First-principles data

compound; space group; system; theory; remark; result
CuZnGa₂In₂O₈; Pm; -; DFT (LDA); -; "electronic density of states near the Fermi level (within about 0.4 eV) 0.179 states/eV per atom; spin polarization near E_F -69.12 %; largest local magnetic moment (spin contribution) 0.578 μ_B"
radium oxide (RaO); F-43m; -; DFT-PBEsol; -; "G_VRH 8.73 GPa; Young's modulus (Voigt–Reuss–Hill average) 24.72 GPa; E − E_rocksalt 53.38 meV per atom; isotropic Poisson ratio (VRH) 0.416; longitudinal sound velocity v_l (polycrystalline) 2.888 km/s"
MgMn₈Ta₃; P3m1; constrained to the Ta₃Mn₈Zn lattice; DFT-HSE06; -; total magnetic moment per atom 0.86 μB/atom
Zr₃Si₄C₇; R3m; -; DFT-PBEsol; -; computed direct band gap 0.822 eV
C₄H₅N₃O₂; P1; pressurized to 8 GPa; rVV10; -; computed direct band gap 1.623 eV
C10H10Br2N2; P-1; -; DFT (LDA); -; electron effective mass 2.25 m₀
TiMo4Ge3; I4/mmm; -; PET-OMat-S (machine-learned potential); -; "G_VRH 55.30 GPa; Young's modulus (Voigt–Reuss–Hill average) 150.2 GPa; elastic stiffness constant C11 286.8 GPa; elastic stiffness constant C12 73.30 GPa; elastic stiffness constant C13 163.3 GPa; elastic stiffness constant C33 218.0 GPa"
Ir₂MnNd₂; C2/m; constrained to the La₂MnIr₂ lattice; PBEsol+DMFT; -; "highest long-lived on-site d-electron moment in the paramagnetic (PM) phase 3.643 μ_B; max. d-shell μ_inst 3.788 μ_B"
chalcopyrite zinc germanium phosphide; I-42d; biaxially strained by -1% in the (110) plane; DFT-HSE06; -; strain component in the direction normal to (110) 0.521 %
Rh₂YB₂C; I4/mmm; pressurized to 20 GPa; DFT-r2SCAN; -; relative volume change -7.597 %
C₃₂H₃₀O₈S₂; P-1; pressurized to 1.5 GPa; r²SCAN+D3(BJ); doubtful: the cell isn't fully relaxed; computed electronic band gap 0.77 eV
HfBi₂BaO₆; R3; sheared by +2.25% between the [0001] and [1-100] axes; DFT (LDA); doubtful; electron effective mass 1.01 m₀
PbZr₂La; Cmcm; -; DFT-HSE06; -; ΔH_f -0.45 eV/atom
TaSn3SSe7; P3m1; +1% biaxial strain in the (0001) plane; HSE06+D3(BJ); -; "electronic density of states near the Fermi level (within about 0.4 eV) 0.164 states/eV per atom; energy difference ΔE with respect to the unstrained lattice 2.221 meV per atom; average in-plane stress (σ_xx + σ_yy)/2 (tensile > 0) 1.509 GPa"
HfPbS₃; R3c; biaxially strained by -2.4% in the (0001) plane; PET-OMat-S (machine-learned potential); -; "energy difference ΔE with respect to the unstrained lattice 10.94 meV per atom; average in-plane stress (σ_xx + σ_yy)/2 (tensile > 0) -3.134 GPa"
SnZn₂Rh₄Fe; P4/mmm; -; DFT-r2SCAN; -; total magnetic moment per atom 0.57 μB/atom
Ti5In4Al; P4/mmm; -; DFT-r2SCAN; -; "theoretical density 6.552 g/cm³; avg. NN distance r_NN 2.908 Å; length of lattice vector a 2.947 Å; c lattice constant 21.18 Å; avg. NN distance at the Al site (12 neighbors) 2.860 Å"
MgCu2SiSe4; Pmn21; +4.5% biaxial strain in the (010) plane; DFT-r2SCAN; -; electron effective mass 0.15 m₀
ordered PbZnS₁.₅Te₀.₅; Amm2; pressurized to 2 GPa; SCAN0; -; computed electronic band gap 1.50 eV
HfSn₂Se₅S; Cm; -; MS-PBEl; -; directional harmonic mean hole mass ⟨1/m_h*⟩⁻¹ 0.374 m₀
C₄H₄I₂ZnN₂; Imma; pressurized to 3 GPa; r²SCAN+D3(BJ); -; electron effective mass 1.09 m₀
GaCuBeSe₃; Cc; biaxially strained by -0.5% in the (001) plane; DFT-r2SCAN; -; volume per atom 20.1 A^3/atom
BiSbS₄; P-1; -; rev-vdW-DF2; -; volume per atom 23.6 A^3/atom
PbPd₂Sc₂; P4/mbm; +3% equibiaxial strain in (110), other strain components zero; r²SCAN-L; -; computed electronic band gap 0.00 eV